Simulation summary

1. Ir3PtB8 (No. 42): DFT-r2SCAN average distance from Pt to its 8 nearest neighbors 2.238 angstrom